DFT results

We ran HSE06 on r²SCAN geometries on an O atom (bonded to 1 In and 2 Ga; 3.25 Å from the defect) at interstitial H (charge +1; as a hydroxyl; nearest metals Ga at 2.3 Å, Ga at 2.5 Å, In at 2.8 Å, Ga at 2.8 Å and In at 3.3 Å) in amorphous InGaO_x (In/Ga = 1/5) (remark: such values missed their lab check; a learned potential made the glass; includes a lasting rearrangement of the glass) and found that its C_Q(¹⁷O) is 4.62 MHz.

When an O atom (bonded to 3 Ga and 1 Zn; to 2 Ga and 1 Zn without the defect; 3.84 Å from the defect) at interstitial H (charge +1; as a hydroxyl; nearest metals Ga at 2.3 Å, Ga at 2.4 Å, Ga at 2.7 Å, Ga at 2.9 Å and Ga at 3.0 Å) in amorphous GaZnO_x (Ga/Zn = 5/1) is calculated with HSE06 on r²SCAN geometries (remark: such values missed their lab check; a learned potential made the glass), the C_Q(¹⁷O) is 3.91 MHz.

When an O atom (bonded to 1 In and 3 Zn; 2.48 Å from the defect) at an O vacancy holding one H (charge -1; as H on metal; the missing O was bonded to 2 In and 2 Zn; nearest metals In at 1.7 Å, Zn at 1.9 Å, In at 2.1 Å, Zn at 2.4 Å and Ga at 3.4 Å) in a-InGaZnO4 model prepared by cooling at 3 K/ps is calculated with r²SCAN (remark: such values missed their lab check; a learned potential made the glass; it may ionize in a larger cell; metals trap two of the electrons, and in HSE06 such forms are almost never as stable as charge +1), the C_Q(¹⁷O) is -3.46 MHz and the EFG tensor asymmetry is 0.72.

When an O atom (bonded to 1 Ga and 2 Zn; 3.10 Å from the defect) at an O vacancy (charge 0; the missing O was bonded to 2 Ga and 2 Zn; nearest metals Ga at 1.5 Å, Zn at 1.5 Å, Ga at 1.9 Å, Zn at 2.9 Å and Ga at 3.5 Å) in amorphous Ga-Zn oxide (Ga:Zn = 1:2) is calculated with LAK on r²SCAN geometries (remark: such values missed their lab check; a learned potential made the glass), the C_Q(¹⁷O) is 4.36 MHz.

When an O atom (bonded to 3 Ga; 3.45 Å from the defect) at an O vacancy holding one H (charge -1; as H on metal; the missing O was bonded to 2 Ga and 1 Zn; nearest metals Ga at 1.6 Å, Zn at 1.8 Å, Ga at 3.1 Å, Zn at 3.4 Å and Ga at 3.5 Å) in amorphous Ga-Zn oxide (Ga:Zn = 2:1) is calculated with r²SCAN (remark: such values missed their lab check; a learned potential made the glass; metals trap two of the electrons), the C_Q(¹⁷O) is 5.89 MHz and the EFG tensor asymmetry is 0.50.

We ran LAK on r²SCAN geometries on an O atom (bonded to 2 Ga and 2 Zn; 3.82 Å from the defect) at an O vacancy holding one H (charge +1; as H on metal; the missing O was bonded to 2 Ga and 1 Zn; nearest metals Ga at 1.8 Å, Ga at 1.9 Å, Zn at 2.6 Å, Zn at 2.9 Å and Ga at 3.3 Å) in amorphous GaZnO_x (Ga/Zn = 1/1) (remark: such values missed their lab check; a learned potential made the glass; the sign means little, as η is near 1) and found that its C_Q(¹⁷O) is 1.83 MHz.

We ran r²SCAN on an O atom (bonded to 3 Ga; 1.70 Å from the defect) at interstitial H (charge -1; as a hydroxyl; nearest metals Zn at 2.5 Å, Zn at 2.5 Å, Ga at 2.6 Å, Ga at 2.6 Å and Ga at 2.9 Å) in amorphous indium gallium zinc oxide with an atomic ratio of In:Ga:Zn = 1:2:1 (remark: such values missed their lab check; a learned potential made the glass; metals trap two of the electrons, and in HSE06 such forms are almost never as stable as charge +1; includes a lasting rearrangement of the glass) and found that its C_Q(¹⁷O) is 4.68 MHz and its EFG tensor asymmetry is 0.66.

When an O atom (bonded to 2 In and 2 Zn; 2.98 Å from the defect) at interstitial H (charge -1; as H on metal; nearest metals In at 1.9 Å, Zn at 2.0 Å, In at 2.2 Å, In at 3.2 Å and In at 3.2 Å) in amorphous InZnO_x (In/Zn = 1/2) is calculated with LAK on r²SCAN geometries (remark: such values missed their lab check; a learned potential made the glass; usually not the lowest form at this charge), the C_Q(¹⁷O) is 1.94 MHz.

When an O atom (of a hydroxyl; neighbours Ga at 1.87 Å (which has 5 O), Zn at 2.05 Å (4 O); H at 1.022 Å; 1.02 Å from the defect) at interstitial H (charge +1; as a hydroxyl; nearest metals Ga at 2.4 Å, Ga at 2.5 Å, Zn at 2.6 Å, Zn at 2.7 Å and Ga at 2.9 Å) in amorphous indium gallium zinc oxide with an atomic ratio of In:Ga:Zn = 1:3:6 is calculated with r²SCAN (remark: such values missed their lab check; a learned potential made the glass), the C_Q(¹⁷O) is 5.07 MHz and the EFG tensor asymmetry is 0.41.

We ran r²SCAN on an O atom (bonded to 1 In and 2 Ga; 2.60 Å from the defect) at an O vacancy with one H 2.9 Å away (charge -1; as H on metal; the missing O was bonded to 2 Ga and 1 Zn; the metals nearest to the vacant site are In at 2.1 Å, In at 2.1 Å, Zn at 2.2 Å, Zn at 3.3 Å and Ga at 3.4 Å) in amorphous indium gallium zinc oxide with an atomic ratio of In:Ga:Zn = 2:1:2 (remark: such values missed their lab check; a learned potential made the glass; it may ionize in a larger cell; metals trap two of the electrons, and in HSE06 such forms are almost never as stable as charge +1; includes a lasting rearrangement of the glass) and found that its C_Q(¹⁷O) is 4.95 MHz and its EFG tensor asymmetry is 0.47.

When an O atom (bonded to 2 Ga; 2.88 Å from the defect) at an O vacancy holding one H (charge +1; as H on metal; the missing O was bonded to 2 In, 1 Ga and 1 Zn; nearest metals Ga at 2.1 Å, In at 2.2 Å, Zn at 2.3 Å, In at 2.9 Å and Ga at 3.5 Å) in amorphous indium gallium zinc oxide with an atomic ratio of In:Ga:Zn = 2:3:1 is calculated with r²SCAN (remark: such values missed their lab check; a learned potential made the glass), the C_Q(¹⁷O) is -4.88 MHz and the EFG tensor asymmetry is 0.69.

When an O atom (bonded to 4 In; 3.47 Å from the defect) at interstitial H (charge -1; as a hydroxyl; nearest metals In at 2.6 Å, In at 2.7 Å, In at 2.7 Å, In at 2.7 Å and In at 2.9 Å) in glassy In2O3 is calculated with LAK on r²SCAN geometries (remark: such values missed their lab check; a learned potential made the glass; it may ionize in a larger cell; metals trap two of the electrons, and in HSE06 such forms are almost never as stable as charge +1), the C_Q(¹⁷O) is -1.43 MHz.

We ran LAK on r²SCAN geometries on an O atom (bonded to 3 In; 3.34 Å from the defect) at interstitial H (charge +1; as a hydroxyl; nearest metals In at 2.6 Å, In at 2.7 Å, In at 2.8 Å, In at 2.9 Å and In at 3.0 Å) in amorphous In-Zn oxide (In:Zn = 5:1) (remark: such values missed their lab check; a learned potential made the glass) and found that its C_Q(¹⁷O) is 5.30 MHz.

We ran LAK on r²SCAN geometries on an O atom (bonded to 3 In and 1 Zn at 1.98 to 2.25 Å) in amorphous indium gallium zinc oxide with an atomic ratio of In:Ga:Zn = 5:1:6 (pristine structure from quench run 7) (remark: such values missed their lab check; a learned potential made the glass) and found that its C_Q(¹⁷O) is 1.77 MHz.

We ran LAK on r²SCAN geometries on an O atom (bonded to 3 In and 1 Ga; 3.92 Å from the defect) at interstitial H (charge +1; as a hydroxyl; nearest metals In at 2.6 Å, In at 2.8 Å, In at 2.8 Å, Ga at 3.3 Å and In at 3.6 Å) in amorphous InGaO_x (In/Ga = 2/1) (remark: such values missed their lab check; a learned potential made the glass) and found that its C_Q(¹⁷O) is -3.58 MHz.

When an O atom (bonded to 2 In and 1 Ga; 3.29 Å from the defect) at interstitial H (charge -1; as a hydroxyl; nearest metals In at 2.6 Å, Zn at 2.8 Å, In at 2.8 Å, In at 2.9 Å and In at 3.0 Å) in amorphous In-Ga-Zn oxide (In:Ga:Zn = 3:1:1) is calculated with r²SCAN (remark: such values missed their lab check; a learned potential made the glass; it may ionize in a larger cell; metals trap two of the electrons, and in HSE06 such forms are almost never as stable as charge +1; includes a lasting rearrangement of the glass), the C_Q(¹⁷O) is 5.28 MHz and the EFG tensor asymmetry is 0.10.